First-principles data

When LiSrB2 (space group I4/mmm) is calculated with r2SCAN+rVV10, the V/N is 17.3 Å³/atom.